Computed values

copper in No. 225, impurity-diffusion jump of one zinc atom into a neighboring copper vacancy, 2.53 Å jump with fractional vector 0, 0.5, 0.5 by RPBE (remark: not checked against measurements) -> migration barrier 0.48 eV
Na adatom on free-standing monolayer 2H-WS2 by r2SCAN+rVV10 -> preferred charge state when the Fermi level lies at the middle of the band gap 1 e
gaseous InF(OH)⁺, singlet, cation of: fluoro(hydroxo)indium by ωB97X-D3(BJ) -> In-F internuclear distance 1.850 Å, In-O internuclear distance 1.880 Å, F–In–O angle 174 degrees
a-In–Ga–Zn–O with cation ratio In:Ga:Zn = 2:2:1, O atom (bonded to 2 In, 1 Ga and 1 Zn; to 1 In, 1 Ga and 1 Zn without the defect; 3.24 Å from the defect) at interstitial H (charge -1; as a hydroxyl; nearest metals Ga at 2.4 Å, In at 2.6 Å, In at 2.7 Å, In at 3.2 Å and In at 3.2 Å) by LAK on r2SCAN geometries (remark: such values missed their lab check; a learned potential made the glass; metals trap two of the electrons, and in HSE06 such forms are almost never as stable as charge +1; includes a lasting rearrangement of the glass) -> oxygen-17 quadrupolar coupling C_Q 2.65 MHz